First-principles data

## KAg5F8 in P1
HSE06 results
computed least direct gap: 1.17 eV